DFT results

| Formula | Symmetry | Functional | Fe3Ga–Fe3Al mixing energy (Fm-3m endmembers as reference) [meV per atom] | Poisson's ratio (Voigt–Reuss–Hill average) | Polycrystalline P-wave velocity [km s⁻¹] | Transverse elastic wave velocity in the polycrystal [km s⁻¹] | Debye temperature derived from elastic moduli [K] |
|---|---|---|---|---|---|---|---|
| Fe9AlGa2 | Immm | GGA-PBEsol | -1.515 | 0.326 | 6.121 | 3.111 | 461.6 |